First-principles data

bare copper(100), inhibitor layer of aniline (bound by aniline → C6H6N* + ½ H2), simulation cell cross-section 1.01 nm² | rev-vdW-DF2//r2SCAN+rVV10 (remark: r2SCAN+rVV10 missed its lab check on layers' densities and losses) | incremental reaction energy per molecule from 0 to 1 molecules per nm² -0.50 eV | incremental reaction energy per molecule from 1 to 2 molecules per nm² -0.43 eV | incremental reaction energy per molecule from 2 to 3 molecules per nm² -0.54 eV | incremental reaction energy per molecule from 3 to 3.9 molecules per nm² -0.55 eV | incremental reaction energy per molecule from 3.9 to 4.9 molecules per nm² 0.59 eV
bare monoclinic HfO$_2$($\bar{1}$11) substrate, ordered monolayer of the amine C6H7N (R-NH2 → RNH2*, R = phenyl) | rev-vdW-DF2 (remark: not checked against measurements; a small difference, which magnifies errors; at one density or more, protons moved, so the layer isn't quite the equation's product) | energy change per molecule added on taking the packing density from 2.29 to 4.58 per nm² (negative if energy is released) -0.8 eV
bare α-Al2O3(0001), ordered monolayer of the carboxylic acid C13H23F3O2 (R-COOH → RCOO* + H*, R = 12,12,12-trifluorododecyl, H* on a surface anion) | BEEF-vdW on rev-vdW-DF2 geometries (remark: not checked against measurements; a small difference, which magnifies errors; at one density or more, includes a rearrangement of the surface; at one density or more, a surface atom has sunk, which raises the work function, and another form may be as low) | energy change per molecule added on taking the packing density from 3.41 to 3.83 per nm² (negative if energy is released) -2.6 eV
model SiOCH: methylated a-SiO$_2$, 2.8 Si-CH$_3$ nm⁻², 1.4 OH nm⁻², inhibitor layer of dichlorodimethylsilane (bound by SiMe2Cl2 + H* → SiC2H6Cl* + HCl), simulation cell cross-section 1.45 nm² | rev-vdW-DF2//r2SCAN+rVV10 (remark: r2SCAN+rVV10 missed its lab check on layers' densities and losses; another form might fill its gaps; one patch of a glass that a learned potential made; the slab may have a lower form; this layer may not form) | incremental reaction energy per molecule from 0 to 0.7 molecules per nm² -0.40 eV | incremental reaction energy per molecule from 0.7 to 1.4 molecules per nm² 0.80 eV